HfF4 surface with (100) orientation, reaction Hf(NH2)2* + F* + NH3(g) → Hf(NH2)3* + HF(g) at a top Hf atom (originally bonded to 6 F), 1.52 nm² surface cell | r2SCAN+rVV10 (remark: not checked against measurements) | reaction energy of the ligand's uptake 0.92 eV
GaF3(01-12) at its fivefold site, reaction Ga* + F* + iPrOH(g) → Ga(OiPr)* + HF(g) at a top Ga atom (originally bonded to 5 F), 2.01 nm² cell | r2SCAN+rVV10 (remark: not checked against measurements) | reaction energy of the ligand's uptake -0.31 eV